Simulation summary

- the aqueous cleavage of the Si-O bond of Si(OSiH3)2(OH)-OSiH3 (a cluster model of SiO2) by H2SO4, 3 further explicit waters, etchant at 1 mol/L, its parts already together, associative path: ωB97M-V/SMD//B3LYP-D4 (remark: this method missed its lab check) Gibbs energy of the reactant complex relative to the separated reactants (25 °C) 25.3 kJ/mol, Gibbs energy of the first transition state relative to the separated reactants (Si-O forms and H transfer, 25 °C) 68.5 kJ/mol, Gibbs energy of the intermediate relative to the separated reactants (adduct, 25 °C) 68.5 kJ/mol, Gibbs energy of the product complex relative to the separated reactants (25 °C) 43.0 kJ/mol
- aqueous cleavage of the Si-H bond of Si(SiH3)(CH3)(OH)-H (a cluster model of silicon with carbon) by F⁻, with 3 extra explicit water molecules and 1 M etchant, via an associative route: ωB97M-V/C-PCM//B3LYP-D4 (remark: this method missed its lab check) Gibbs energy of the reactant complex relative to the separated reactants (25 °C) 20.4 kJ/mol, Gibbs energy of the first intermediate relative to the separated reactants (adduct, 25 °C) 38.0 kJ/mol, Gibbs energy of the second transition state relative to the separated reactants (Si-H breaks, 25 °C) 74.1 kJ/mol, Gibbs energy of the second intermediate relative to the separated reactants (with the bond broken and a new group on the center, 25 °C) 61.6 kJ/mol, Gibbs energy of the product complex relative to the separated reactants (25 °C) -59.0 kJ/mol
- aqueous In-As scission with H3PO4 as the etching species (InCl2(H2O)-AsH2 cluster for InAs), 3 additional explicit water molecules, 1 M etchant, pathway in which the metal first binds the incoming group: ωB97M-V/SMD//B3LYP-D4 (remark: this method missed its lab check; includes the metal's uptake of water; the metal may hold too few waters) Gibbs energy of the reactant complex relative to the separated reactants (25 °C) 16.2 kJ/mol, Gibbs energy of the first transition state relative to the separated reactants (In-O forms, 25 °C) 26.2 kJ/mol, Gibbs energy of the first intermediate relative to the separated reactants (with the bond whole and a new group other than water on the metal, 25 °C) 2.1 kJ/mol, Gibbs energy of the second transition state relative to the separated reactants (H transfer, 25 °C) 62.1 kJ/mol, Gibbs energy of the second intermediate relative to the separated reactants (with the bond whole and a new group other than water on the metal, 25 °C) 2.2 kJ/mol, Gibbs energy of the third transition state relative to the separated reactants (In-As breaks, 25 °C) 23.9 kJ/mol
- aqueous cleavage of the Si-O bond of Si(OH)2-O in the ring Si(OH)2O(SiH2O)4 (a cluster model of SiO2) by water (helped by H3PO4), with 3 extra explicit water molecules and 1 M etchant, via an associative route: ωB97M-V/C-PCM//B3LYP-D4 (remark: this method missed its lab check) Gibbs energy of the reactant complex relative to the separated reactants (25 °C) 15.0 kJ/mol, Gibbs energy of the first transition state relative to the separated reactants (Si-O forms, 25 °C) 69.7 kJ/mol, Gibbs energy of the first intermediate relative to the separated reactants (adduct, 25 °C) 53.2 kJ/mol, Gibbs energy of the second intermediate relative to the separated reactants (adduct, 25 °C) 90.5 kJ/mol, Gibbs energy of the third transition state relative to the separated reactants (Si-O breaks and H transfer, 25 °C) 99.9 kJ/mol, Gibbs energy of the product complex relative to the separated reactants (25 °C) 31.4 kJ/mol
- Si–N bond rupture upon H3PO4 attack on the silicon nitride model compound Si(NH2)2F-NHSiH3 in aqueous media, with 6 extra explicit water molecules and 1 M etchant, via an associative route: LC-ωPBE-D3(BJ)/SMD//B3LYP-D4 (remark: this method missed its lab check) Gibbs energy of the reactant complex relative to the separated reactants (25 °C) -4.7 kJ/mol, Gibbs energy of the first transition state relative to the separated reactants (Si-O forms, 25 °C) -4.1 kJ/mol, Gibbs energy of the first intermediate relative to the separated reactants (adduct, 25 °C) -50.8 kJ/mol, Gibbs energy of the second transition state relative to the separated reactants (H transfer, 25 °C) -44.3 kJ/mol, Gibbs energy of the second intermediate relative to the separated reactants (adduct, 25 °C) -77.3 kJ/mol, Gibbs energy of the third transition state relative to the separated reactants (Si-O forms, 25 °C) -47.5 kJ/mol
- the aqueous cleavage of the Si-O bond of Si(OPO(OH)2)(OSiH3)2-OSiH3 (a cluster model of SiO2) by water (helped by H3PO4), 3 further explicit waters, etchant at 1 mol/L, associative path: ωB97M-V/SMD//B3LYP-D4 (remark: this method missed its lab check) Gibbs energy of the reactant complex relative to the separated reactants (25 °C) -1.4 kJ/mol, Gibbs energy of the first transition state relative to the separated reactants (Si-O forms, 25 °C) 35.7 kJ/mol, Gibbs energy of the first intermediate relative to the separated reactants (adduct, 25 °C) 35.0 kJ/mol, Gibbs energy of the second transition state relative to the separated reactants (2 H transfers, 25 °C) 42.6 kJ/mol, Gibbs energy of the second intermediate relative to the separated reactants (adduct, 25 °C) 31.6 kJ/mol, Gibbs energy of the third intermediate relative to the separated reactants (adduct, 25 °C) 38.6 kJ/mol
- HO2⁻-induced Si–Ge scission in Si(GeH3)(OH)2-GeH3 (a cluster mimicking SiGe) in aqueous medium via a pathway that preserves the reagent's O–O bond, with 3 extra explicit water molecules and 1 M etchant, via an associative route: PBE0-D3(BJ)/SMD//B3LYP-D4 (remark: this method missed its lab check) Gibbs energy of the reactant complex relative to the separated reactants (25 °C) -21.8 kJ/mol, Gibbs energy of the first transition state relative to the separated reactants (Si-O forms, 25 °C) 24.0 kJ/mol, Gibbs energy of the first intermediate relative to the separated reactants (adduct, 25 °C) -5.8 kJ/mol, Gibbs energy of the second transition state relative to the separated reactants (Si-Ge breaks, 25 °C) 2.9 kJ/mol, Gibbs energy of the second intermediate relative to the separated reactants (with the bond broken and a new group on the center, 25 °C) -17.1 kJ/mol, Gibbs energy of the third transition state relative to the separated reactants (H transfer, 25 °C) -4.9 kJ/mol
- wet chemical oxidation of the Si-Ge bond in SiGe (cluster model SiH2(OH)-Ge(GeH3)3) by aqueous H2O2, 1 M etchant, +3 explicit H2O, multi-step oxidation: LC-ωPBE-D3(BJ)/SMD//B3LYP-D4 (remark: this method missed its lab check) Gibbs energy of the reactant complex relative to the separated reactants (25 °C) 23.5 kJ/mol, Gibbs energy of the first intermediate relative to the separated reactants (adduct, 25 °C) 81.1 kJ/mol, Gibbs energy of the second intermediate relative to the separated reactants (adduct, 25 °C) 42.1 kJ/mol, Gibbs energy of the third transition state relative to the separated reactants (Ge-O forms, Si-Ge breaks, O-O breaks and H transfer, 25 °C) 105.5 kJ/mol, Gibbs energy of the product complex relative to the separated reactants (25 °C) -415.2 kJ/mol
- reaction of Si(NHSiH3)(NH2)2-NHSiH3 (SiN cluster model) with liquid water to break the Si-N bond, pure water, 3 explicit water molecules added, via the associative pathway: PBE0-D3(BJ)/SMD//B3LYP-D4 (remark: this method missed its lab check) Gibbs energy of the reactant complex relative to the separated reactants (25 °C) 6.5 kJ/mol, Gibbs energy of the first transition state relative to the separated reactants (Si-O forms, 25 °C) 74.7 kJ/mol, Gibbs energy of the first intermediate relative to the separated reactants (adduct, 25 °C) -4.5 kJ/mol, Gibbs energy of the second transition state relative to the separated reactants (H transfer, 25 °C) 34.3 kJ/mol, Gibbs energy of the second intermediate relative to the separated reactants (adduct, 25 °C) 30.4 kJ/mol, Gibbs energy of the third intermediate relative to the separated reactants (adduct, 25 °C) 14.0 kJ/mol
- the aqueous cleavage of the Si-Cl bond of Si(SiH3)3-Cl (a cluster model of silicon after a halogen's etch) by water (helped by NH4⁺), 3 further explicit waters, etchant at 1 mol/L, direct path with no adduct: r2SCAN-D4/SMD//B3LYP-D4 (remark: this method missed its lab check) Gibbs energy of the reactant complex relative to the separated reactants (25 °C) 30.8 kJ/mol, Gibbs energy of the transition state relative to the separated reactants (Si-O forms, Si-Cl breaks and H transfer, 25 °C) 43.9 kJ/mol, Gibbs energy of the product complex relative to the separated reactants (25 °C) 7.2 kJ/mol
- aqueous cleavage of the Si-Si bond of SiH2(OH)-SiH2BH3⁻ (a cluster model of boron-doped silicon) by HF, with 3 extra explicit water molecules and 1 M etchant, via an associative route: LC-ωPBE-D3(BJ)/SMD//B3LYP-D4 (remark: this method missed its lab check) Gibbs energy of the reactant complex relative to the separated reactants (25 °C) 21.5 kJ/mol, Gibbs energy of the intermediate relative to the separated reactants (adduct, 25 °C) 73.3 kJ/mol, Gibbs energy of the second transition state relative to the separated reactants (Si-Si breaks and H transfer, 25 °C) 146.2 kJ/mol, Gibbs energy of the product complex relative to the separated reactants (25 °C) -82.7 kJ/mol
- Si-Si cleavage by HF2⁻(aq) in SiGe modeled as the Si(GeH3)(SiH3)(OH)-SiH3 cluster, with 3 extra explicit water molecules and 1 M etchant, via an associative route: PBE0-D3(BJ)/SMD//B3LYP-D4 (remark: this method missed its lab check) Gibbs energy of the reactant complex relative to the separated reactants (25 °C) 18.1 kJ/mol, Gibbs energy of the first transition state relative to the separated reactants (Si-F forms and 2 H transfers, 25 °C) 57.6 kJ/mol, Gibbs energy of the first intermediate relative to the separated reactants (adduct, 25 °C) 43.4 kJ/mol, Gibbs energy of the second intermediate relative to the separated reactants (with the bond broken and a new group on the center, 25 °C) 67.9 kJ/mol, Gibbs energy of the third transition state relative to the separated reactants (2 H transfers, 25 °C) 73.2 kJ/mol, Gibbs energy of the product complex relative to the separated reactants (25 °C) -59.4 kJ/mol
- the aqueous cleavage of the Si-N bond of Si(NH2)2-NH in the ring Si(NH2)2NH(SiH2NH) (a cluster model of silicon nitride) by H3PO4, 3 further explicit waters, etchant at 1 mol/L, associative path: PBE0-D3(BJ)/SMD//B3LYP-D4 (remark: this method missed its lab check) Gibbs energy of the reactant complex relative to the separated reactants (25 °C) -13.5 kJ/mol, Gibbs energy of the first transition state relative to the separated reactants (Si-O forms, 25 °C) 5.1 kJ/mol, Gibbs energy of the first intermediate relative to the separated reactants (adduct, 25 °C) -44.5 kJ/mol, Gibbs energy of the second intermediate relative to the separated reactants (adduct, 25 °C) -97.5 kJ/mol, Gibbs energy of the third transition state relative to the separated reactants (Si-N breaks, 25 °C) -90.2 kJ/mol, Gibbs energy of the product complex relative to the separated reactants (25 °C) -164.1 kJ/mol
- reaction of HF with the Si native oxide cluster model Si(OSiH3)3-H in water, breaking the Si–H bond, with 3 extra explicit water molecules and 1 M etchant, via an associative route: ωB97M-V/C-PCM//B3LYP-D4 (remark: this method missed its lab check) Gibbs energy of the reactant complex relative to the separated reactants (25 °C) 37.9 kJ/mol, Gibbs energy of the first transition state relative to the separated reactants (Si-F forms and H transfer, 25 °C) 70.6 kJ/mol, Gibbs energy of the intermediate relative to the separated reactants (adduct, 25 °C) 62.5 kJ/mol, Gibbs energy of the second transition state relative to the separated reactants (Si-H breaks and 2 H transfers, 25 °C) 91.8 kJ/mol, Gibbs energy of the product complex relative to the separated reactants (25 °C) -73.5 kJ/mol
- aqueous cleavage of the Si-O bond of Si(CH3)-O at a corner of the cage Si4O6, whose other corners bear H (a cluster model of a low-k organosilicate) by water (helped by H3PO4), adduct-free direct pathway, 1 M etchant, 3 added explicit waters: LC-ωPBE-D3(BJ)/SMD//B3LYP-D4 (remark: this method missed its lab check) Gibbs energy of the reactant complex relative to the separated reactants (25 °C) 22.1 kJ/mol, Gibbs energy of the transition state relative to the separated reactants (Si-O forms, Si-O breaks and 4 H transfers, 25 °C) 72.3 kJ/mol, Gibbs energy of the product complex relative to the separated reactants (25 °C) -37.8 kJ/mol
- aqueous Si-Cl bond breaking on post-halogen-etch Si (Si(SiH3)3-Cl cluster) with NH3 as the attacking species, with 3 extra explicit water molecules and 1 M etchant, via an associative route: DLPNO-CCSD(T)/CBS//B3LYP-D4 plus ωB97M-V/SMD solvation (remark: this method missed its lab check) Gibbs energy of the reactant complex relative to the separated reactants (25 °C) 31.5 kJ/mol, Gibbs energy of the first transition state relative to the separated reactants (Si-N forms, 25 °C) 42.6 kJ/mol, Gibbs energy of the intermediate relative to the separated reactants (adduct, 25 °C) 12.7 kJ/mol